According to r²SCAN, AuAgZn2 [Fm-3m, #225] has a density of states within about 0.2 eV of the Fermi level of 0.227 states/eV per atom, a mean Fermi velocity of 14.89 10⁵ m/s, a Drude plasma energy (mean over directions) of 9.272 eV and a resistivity times mean free path, ρλ (mean over directions) of 8.580 10⁻¹⁶ Ω m².
At the optB88-vdW level, Cu2In2TeS3 [C2, #5] (remark: doubtful: it includes the strain energy of another functional's geometry) shows a formation energy of -0.48 eV/atom.
At the PET-OMat-S (machine-learned potential) level, Zr4Pt2CN [P-3m1, #164] shows a lowest optical phonon at the zone centre (negative if imaginary) of 59.81 cm⁻¹.
According to LDA, eta-Ti3N2 [R-3m] (at 20 GPa) has a volume of 9.9 Å³/atom.
At the GGA-PBEsol level, Zn2InGa [P4/mmm] (remark: doubtful) shows a mean Fermi velocity of 11.16 10⁵ m/s.
At the HSE level, GaAl3P3Sb [Cm] (-3% uniaxial strain along [010]) shows a longest distance from Al to its first shell of neighbours of 2.592 Å and a mean transverse strain of 0.690 %.
At the GGA-PBEsol level, Y4AsS3 [I4/mmm, #139] shows a bulk modulus of 97 GPa.
According to r2SCAN0, Sr2GeO4 (strontium orthogermanate) [Ama2, #40] (-3% biaxial strain in the (010) plane, other dimensions held) has a calculated smallest direct gap of 6.178 eV.
According to HSE, HfMoCN [Pmn2_1, #31] has a calculated band gap of 0.00 eV.
According to r²SCAN, MnFeO3 [R3, #146] has a formation energy of -1.85 eV/atom.
According to PET-OMat-S (machine-learned potential), LiScNiSi [F-43m, #216] (+2.4% biaxial strain in the (001) plane) has a lowest optical phonon at the zone centre (negative if imaginary) of 196.4 cm⁻¹.
At the PET-OMAD-S (machine-learned potential) level, YPd5Ga [P4/mmm, #123] shows a formation energy of -0.71 eV/atom.
At the HSE level, Zr4RuAlC2 [P-6m2, #187] shows a volume of 16.3 Å³/atom.
According to HSE, LuLiSSe [R-3m, #166] has a calculated smallest direct gap of 3.649 eV.
According to HISS, BaGeO3 [R-3] (-0.5% biaxial strain in the (11-20) plane) has a calculated band gap of 6.03 eV.
According to MS0, Tl2PbGeBr6 [R3, #146] has a hole mass (harmonic mean over directions) of 0.348 m_e.